First-principles data

LAK on r²SCAN geometries predicts that an O atom (bonded to 1 In, 1 Ga and 2 Zn at 1.87 to 2.20 Å) in amorphous InGaZnO4 cooled from the melt at 3 K/ps (no defects, quench #7) (remark: such values missed their lab check; a learned potential made the glass) has an electric quadrupole coupling constant C_Q of the O-17 nucleus of -2.81 MHz.